First-principles data

[RPBE on rescaled r²SCAN geometries] Ru (ruthenium metal) [No. 194], cleavage through a sheet of Ge on Ru sites in the (0001) plane, Γ_Ge = 3.95 nm⁻² (1 per 4 primitive 2D cells), cell charge q = 0, cleaved between atomic planes spaced by 2.13 Å (remark: the same calculation in r2SCAN missed its lab check; may be of another magnetic state): segregation energy per Ge atom from the bulk to the relaxed fracture surface (negative for an embrittler) = -1.46 eV, relative change in relaxed W_sep vs. the pure crystal = -18.6 %